crystal; space group; system; theory; remark; work function [eV]
intermetallic MgSc6Ir5(001) surface; Immm; 20.6 Å film; PBEsol; -; 3.79
Ti3AsSe3(0001) surface; P63/m; 8.8 Å film; LDA; -; 4.73
Pd5SnSe2 (palladium tin selenide); -; neutral Se on the Sn site in a sheet, 32-atom cell; HSE06; -; 5.08
YbAg2Si2 (ytterbium silver silicide); I4/mmm; (100) face, 4.1 Å film; r2SCAN; -; 3.97
intermetallic W4Mo3(001) surface; C2/m; 5.2 Å film; r2SCAN; -; 3.99
NbNi3; Pmmn; (001) surface, 13.5 Å film; mTASK; doubtful: the run may have ended in a false, metastable or unconverged electronic or spin state; 3.63
intermetallic MgTiAu4(110) surface; P4/mmm; 7.2 Å film; r2SCAN+SOC; -; 4.51
MgHfBi; -; (100) film, about 11 Å thick ({110} on the underlying tetragonal axes); HSE06; -; 3.97
NaCl-type NpN(001) surface; -; 19.2 Å film; LDA; -; 2.84
δ-Pd2Al3; P-3m1; (10-10) surface, 18.2 Å film; LDA; -; 4.76
ScAu8Ag2; -; (100) film, about 14 Å thick (on the ordered crystal's own axes), with Zn for the outermost Ag; vdW-DF3-opt2; -; 4.67
intermetallic La3RuIn(10-10) surface; P63/mmc; 19.5 Å film; HSEsol; -; 3.02
intermetallic Mo3Al8(100) surface; C2/m; 9.0 Å film; r2SCAN+SOC; -; 4.10
intermetallic IrCo(10-11) surface; P-3m1; 8.8 Å film; HSE06; doubtful; 4.56
LiMgPtSb; F-43m; (110) surface, 4.6 Å film; PBEsol; -; 3.60
CoSe2 (cobalt selenide); C2/m; (001) face, 8.0 Å film; HSE06; -; 5.16
intermetallic LaAgInGa(110) surface; F-43m; 7.5 Å film; WC; doubtful; 3.49
FePt2Zn; P4/mmm; (110) surface, 3.9 Å film; r2SCAN; -; 4.96
Zr4IrPt; P4/mcc; (101) surface, 8.4 Å film; r2SCAN+SOC; -; 3.63
intermetallic Co2PdNi(11-20) surface; P-6m2; 7.7 Å film; rMS-RPBEl; -; 4.17
intermetallic Y3PdIn2Al3(10-10) surface; P-62m; 12.3 Å film; r2SCAN; -; 3.51
Au2GeSb(11-20) surface; R-3m; 7.9 Å film; HSE06; -; 4.70
intermetallic Ir2PdGa3(110) surface; P4/mmm; 4.1 Å film; HSE06; -; 4.94
TaCo5Al4; P4/mmm; (101) surface, 8.2 Å film; r2SCAN; -; 4.22
intermetallic Ru2Ir(10-10) surface; P-3m1; 4.7 Å film; r2SCAN; -; 5.16
Ru3PtGeSi3; -; (110) film, about 11 Å thick, with V for the outermost Si; r2SCAN; doubtful; 4.79
Rb2AgNiF6; Fm-3m; (110) surface, 8.9 Å film; PBEsol; -; 5.50
PuRu2Si2 (plutonium ruthenium silicide); I4/mmm; (100) face, 4.1 Å film; r2SCAN; -; 4.40
BaCu2P2 (barium copper phosphide); I4/mmm; (100) face, 7.9 Å film; r2SCAN+SOC; -; 3.66
ScZr2Fe; Pnma; (001) surface, 8.5 Å film; HSE06; -; 3.48
intermetallic Ag4Al3(010) surface; Cm; 7.4 Å film; r2SCAN; -; 4.12
intermetallic RhGa4(001) surface; P-421c; 9.7 Å film; HSE06; -; 4.42